Calculations on P$_{\mathrm{Si}}$-P$_{\mathrm{Si}}$ in β-trisilicon tetranitride (N↑ − N↓ equivalent to 0 μB at q = 0 and 1 μB at q = -1) with HISS (remark: it has rearranged away from the named sites; one charge is never the lowest (negative U); from an extrapolated curve; such barriers missed their lab check, and real ones can be far lower) yield a classical capture barrier from the configuration-coordinate curves (electron capture at charge 0) of 0.10 eV, a Marcus capture barrier (electron capture at charge 0) of 0.10 eV and a Marcus capture barrier (hole capture at charge -1) of 1.32 eV.
With HSE06-D3(BJ)//r2SCAN+rVV10 with a CCSD(T) cluster correction, we obtain for the etch step (*O)SiF3 + HCl(g) → *OH + SiClF3(g) (HCl breaking the last Si-O back bond; once the site has reacted with 3 HF) on α-quartz SiO$_{2}$(0001) with a bare, siloxane-reconstructed surface (A$_{cell}$ = 1.44 nm²) (remark: r2SCAN+rVV10 missed its lab check on barriers) an activation barrier (from the adsorbed state) of 1.64 eV, a transition-state energy (relative to the separated reactants) of 1.40 eV, a reverse barrier (from the adsorbed products) of 1.28 eV and an overall barrier (largest rise from any state to a later one, desorption included) of 1.64 eV.